Computed values

* ZrAs (Fm-3m): r2SCAN, for the best-conducting or the mean polarisation (remark: above a zero of ε1 at 1.78 eV that is too damped to count) energy of the lowest plasmon for the best-conducting or the mean polarisation 18.61 eV
* LaNbSi₃ (No. 194), wavelength: 633, thickness: 10: PBEsol, for the best-conducting or the mean polarisation (remark: above a zero of ε1 at 0.58 eV that is too damped to count) energy of the lowest plasmon for the best-conducting or the mean polarisation 15.55 eV
* HfTi4Bi4 (I4/m): r2SCAN, for the best-conducting or the mean polarisation (remark: above a zero of ε1 at 1.50 eV that is too damped to count) energy of the lowest plasmon for the best-conducting or the mean polarisation 16.25 eV
* La₄GeP₂ (No. 63): r2SCAN, for the best-conducting or the mean polarisation (remark: above a zero of ε1 at 0.88 eV that is too damped to count) energy of the lowest plasmon for the best-conducting or the mean polarisation 12.41 eV
* Sc6FeAs2 (P-62m): r2SCAN+rVV10, for the best-conducting or the mean polarisation (remark: above a zero of ε1 at 0.46 eV that is too damped to count) energy of the lowest plasmon for the best-conducting or the mean polarisation 15.60 eV
* TiIr₃Al₂ (No. 164): r2SCAN, for the best-conducting or the mean polarisation (remark: above a zero of ε1 at 0.61 eV that is too damped to count) energy of the lowest plasmon for the best-conducting or the mean polarisation 20.79 eV
* Y₂Co₂Zn (No. 71), wavelength: 555, thickness: 200: PBEsol, for the best-conducting or the mean polarisation (remark: above a zero of ε1 at 0.47 eV that is too damped to count) energy of the lowest plasmon for the best-conducting or the mean polarisation 12.99 eV
* Fe₇Ni₃ (No. 12): r2SCAN, for the best-conducting or the mean polarisation energy of the lowest plasmon for the best-conducting or the mean polarisation 7.01 eV
* ZnMn2Te4 (Fd-3m): r2SCAN, for the best-conducting or the mean polarisation (remark: above a zero of ε1 at 1.51 eV that is too damped to count) energy of the lowest plasmon for the best-conducting or the mean polarisation 16.07 eV
* LaCuSi (No. 194), wavelength: 633, thickness: 10: PBEsol, for the best-conducting or the mean polarisation (remark: above a zero of ε1 at 0.65 eV that is too damped to count) energy of the lowest plasmon for the best-conducting or the mean polarisation 13.06 eV
* Zr₅Zn₄ (No. 193): r2SCAN, for the best-conducting or the mean polarisation (remark: above a zero of ε1 at 0.30 eV that is too damped to count) energy of the lowest plasmon for the best-conducting or the mean polarisation 15.62 eV
* Hf4SiN3 (P63/mmc), wavelength: 532, thickness: 10: PBEsol, for the best-conducting or the mean polarisation (remark: above a zero of ε1 at 4.02 eV that is too damped to count) energy of the lowest plasmon for the best-conducting or the mean polarisation 18.84 eV
* BaPd₈As₄ (No. 87): r2SCAN, for the best-conducting or the mean polarisation (remark: above a zero of ε1 at 2.85 eV that is too damped to count) energy of the lowest plasmon for the best-conducting or the mean polarisation 20.80 eV
* Nb₅Te₂ (No. 139): r2SCAN, for the best-conducting or the mean polarisation (remark: above a zero of ε1 at 0.98 eV that is too damped to count) energy of the lowest plasmon for the best-conducting or the mean polarisation 20.65 eV
* V₅GaC₂ (No. 71): r2SCAN+rVV10, for the best-conducting or the mean polarisation (remark: above a zero of ε1 at 1.09 eV that is too damped to count) energy of the lowest plasmon for the best-conducting or the mean polarisation 22.08 eV
* Ta5W2 (I4/mmm): r2SCAN, for the best-conducting or the mean polarisation (remark: above a zero of ε1 at 1.83 eV that is too damped to count) energy of the lowest plasmon for the best-conducting or the mean polarisation 23.22 eV
* Mg5Ag2 (Ibam): r2SCAN, for the best-conducting or the mean polarisation energy of the lowest plasmon for the best-conducting or the mean polarisation 9.54 eV
* Ba₅Pd₂Au₅ (No. 12): r2SCAN, for the best-conducting or the mean polarisation energy of the lowest plasmon for the best-conducting or the mean polarisation 7.36 eV
* ScAlGe (Cmcm): r2SCAN, for the best-conducting or the mean polarisation (remark: above a zero of ε1 at 0.75 eV that is too damped to count) energy of the lowest plasmon for the best-conducting or the mean polarisation 16.17 eV
* Ti₂NbO₆ (No. 136): r2SCAN, for the best-conducting or the mean polarisation energy of the lowest plasmon for the best-conducting or the mean polarisation 1.33 eV
* Hf6RePb2 (P-62m): r2SCAN+rVV10, for the best-conducting or the mean polarisation (remark: above a zero of ε1 at 1.44 eV that is too damped to count) energy of the lowest plasmon for the best-conducting or the mean polarisation 17.21 eV
* ScHfZr₄Ge₄ (No. 83): r2SCAN, for the best-conducting or the mean polarisation (remark: above a zero of ε1 at 0.86 eV that is too damped to count) energy of the lowest plasmon for the best-conducting or the mean polarisation 17.41 eV
* Hf5Ge3 (P63/mcm): r2SCAN, for the best-conducting or the mean polarisation (remark: above a zero of ε1 at 1.24 eV that is too damped to count) energy of the lowest plasmon for the best-conducting or the mean polarisation 18.84 eV
* TbS (terbium monosulfide) (No. 221), wavelength: 633, thickness: 10: PBEsol, for the best-conducting or the mean polarisation (remark: above a zero of ε1 at 1.86 eV that is too damped to count) energy of the lowest plasmon for the best-conducting or the mean polarisation 17.52 eV